DFT results

InGaZnO₄ in a low-density amorphous state at 4.75 g/cm³, O atom (bonded to 1 Ga and 2 Zn; 3.63 Å from the defect) at an O vacancy (charge +2; the missing O was bonded to 2 In and 1 Zn; nearest metals In at 2.5 Å, Zn at 2.6 Å, In at 2.7 Å, Ga at 3.3 Å and Ga at 3.6 Å) by r2SCAN meta-GGA (remark: such values missed their lab check; a learned potential made the glass; the structure isn't a minimum in HSE06; includes a lasting rearrangement of the glass) => oxygen-17 quadrupolar coupling C_Q 3.71 MHz, asymmetry parameter of the nuclear quadrupole interaction 0.53